crystal; system; theory; remark; result
polar α-In₂Se₃-type monolayer In₂Te₃ covered with a monolayer of HfSe₂; commensurate 2×2/√3×√3 heterobilayer, twist angle 30°, strain applied to the polar layer, whose dipole points at HfSe₂ on its 4-fold coordinated face; HSE06 on r2SCAN+rVV10 geometries; not checked against measurements; "valence band offset (HfSe2's edge minus the polar layer's) -1.101 eV; valence band edge of HfSe2 relative to the vacuum below the polar layer -7.077 eV; conduction band offset (HfSe2's edge minus the polar layer's) -1.107 eV; conduction band edge of HfSe2 relative to the vacuum below the polar layer -5.801 eV"
bilayer heterojunction with a PtSe₂ top layer and a polar CuGaP₂Se₆ bottom layer; √3×√3-on-1×1 heterostructure, rotation angle θ = 30°, misfit strain in the polar layer, which is polarized away from the PtSe₂ on its Cu-free side; HSE06 on r2SCAN+rVV10 geometries; not checked against measurements; "valence band offset (PtSe2's edge minus the polar layer's) 0.442 eV; valence band edge of PtSe2 relative to the vacuum below the polar layer -5.622 eV; conduction band offset (PtSe2's edge minus the polar layer's) 0.597 eV; conduction band edge of PtSe2 relative to the vacuum below the polar layer -3.657 eV"
single sheet of InS in the GaSe structure type on a polar single sheet of In₂S₃ in the α-In₂Se₃ structure type; with 1×1 on 1×1 cells and the polar layer strained to fit, dipole of the polar layer oriented away from GaSe-type InS, placed on its sixfold side; rev-vdW-DF2; not checked against measurements; "valence band offset (GaSe-type InS's edge minus the polar layer's) 0.643 eV; valence band edge of GaSe-type InS relative to the vacuum below the polar layer -5.122 eV; conduction band offset (GaSe-type InS's edge minus the polar layer's) 1.002 eV; conduction band edge of GaSe-type InS relative to the vacuum below the polar layer -3.556 eV"
monolayer H-MoTe₂ on a polar CuGaP₂Se₆ monolayer; √3×√3 on 1×1 cells, rotated by 30°, the polar layer strained to fit, the polar layer's dipole towards H-MoTe2, which lies on its side with the Cu; r2SCAN+rVV10; "not checked against measurements; the polarity is only the starting one, as the polar layer doesn't keep both"; "valence band offset (H-MoTe2's edge minus the polar layer's) 0.005 eV; valence band edge of H-MoTe2 relative to the vacuum below the polar layer -5.013 eV; conduction band offset (H-MoTe2's edge minus the polar layer's) 0.312 eV; conduction band edge of H-MoTe2 relative to the vacuum below the polar layer -3.818 eV"
monolayer H-MoTe2 on a polar monolayer of α-In2Se3-type Ga2Te3; 2×2 on √3×√3 cells, rotated by 30°, the polar layer strained to fit, the polar layer's dipole towards H-MoTe2, which lies on its fourfold side; HSE06 on r2SCAN+rVV10 geometries; not checked against measurements; "valence band offset (H-MoTe2's edge minus the polar layer's) -0.564 eV; valence band edge of H-MoTe2 relative to the vacuum below the polar layer -6.094 eV; conduction band offset (H-MoTe2's edge minus the polar layer's) 0.248 eV; conduction band edge of H-MoTe2 relative to the vacuum below the polar layer -4.570 eV"